DFT results

DFT-PBE run on RbAu (P63/mmc) finished: ρ = 5.18 g/cm^3, energy relative to competing phases = 36 meV per atom, cohesive energy per atom = 2.15 eV/atom [experiment: RbAu (CsCl type, Pm-3m): density = 6.78 g/cm³]
DFT-PBE run on HfPt4Cu (P4/mmm) finished: mean atomic volume = 15.6 Å³ per atom